{"compound": "BaScAgS2Se", "space_group": "Cmcm, orthorhombic", "system": "at 1 gigapascals", "method": "HSE", "theoretical Eg (direct) [eV]": 2.093}
{"compound": "WTeO6", "space_group": "R-3, rhombohedral", "method": "LDA", "theoretical Eg (direct) [eV]": 2.582}